compound, space group, method, remark, magnetic moment per atom [μB per atom]
SrNi2Si, Pmmn, DFT (r2SCAN), -, 0.0
Y5Si2Sb2, Cmce, DFT (r2SCAN), -, 0.0
orthorhombic lithium thiogallate, -, DFT (r2SCAN), -, 0.0
Ca4Zr4Ge7BO28, P1, DFT (r2SCAN), the magnetic order is undecided, 0.0
GdNi2Sn2, P4/nmm, DFT (r2SCAN), -, 0.0
Ge3Te2S, P3m1, r²SCAN+rVV10, -, 0.0
neodymium tritelluride (NdTe3), Cmcm, rev-vdW-DF2, 4f moments left out, 0.0
InSnBr3, R3c, r²SCAN+rVV10, -, 0.0
KLiSe2O7, P-1, DFT (r2SCAN), -, 0.0
ScCuSn, P63mc, r²SCAN+rVV10, -, 0.0
Sc2Mg, Cmcm, DFT-PBEsol, -, 0.0
AgCd2AlTe4, I-42m, hybrid DFT (HSE06), -, 0.0
FeNiAs4, P21/c, DFT (r2SCAN), -, 0.0
FeCo5Ge3, P63/mcm, DFT (r2SCAN), -, 0.5
Sc3Co7B2, R-3m, DFT (r2SCAN), -, 0.0
BaSr23Ca8O32, P4/mmm, r²SCAN0, -, 0.0
Ti2CH, R-3m, DFT (r2SCAN), -, 0.0
Ti3Ga2N, P4132, DFT-PBEsol, -, 0.0
Sr2PtAs2, C2/m, DFT (r2SCAN), -, 0.0
Nb6PtAu, Pm-3, DFT (r2SCAN), -, 0.0
C15 CuBe2, -, DFT (r2SCAN), -, 0.0
SrTi3N, P4/mmm, DFT (r2SCAN), -, 0.0
Pd5AlTe, P4/mmm, DFT (r2SCAN), -, 0.0
rubidium ferrate (Rb2FeO4), Pnma, DFT (r2SCAN), -, 0.0